{"compound": "α-Ga₂O₃:W (R-3c) with 1.56% of Ga replaced by W (6.5 × 10^20 cm^-3)", "system": "non-SOC calculation, ordered array of neutral impurities, host at its undoped r2SCAN lattice constants", "method": "LAK on r2SCAN geometries", "remark": "not checked against measurements", "calculated average energy of the spin-majority W d gap state, referenced to the valence-band maximum [eV]": 3.58, "calculated lower band edge of the majority-channel W d gap level with respect to the VBM [eV]": 3.54, "calculated upper edge of the majority-spin tungsten d level in the band gap above the valence-band maximum [eV]": 3.66, "occupation of the majority-spin W d level in the band gap [%]": 100, "W site-projected fraction of the majority-channel W d-like gap level [%]": 79}